At the r2SCAN level, tetragonal AuRu2Y3 (P4/mmm, tetragonal) shows a calculated E_gap of 0.00 eV.

According to MACE-MPA-0 (machine-learned potential), monoclinic TiSc2CaP4 (P2/m, monoclinic) has a softest optical mode frequency at q = 0 (negative if unstable) of 106.8 cm^-1.

At the HSE06 level, triclinic Fe3As2O8 (P-1, triclinic) ((001) in-plane biaxial strain of -2%) shows a cell volume per atom of 12.6 Å^3/atom.

According to PBEsol+DMFT, FeIr2 (Fmmm) has a largest screened d-shell local moment in the paramagnetic phase of 1.181 μB, a max. d-shell μ_inst of 2.131 μB and a quasiparticle mass enhancement of 1.951.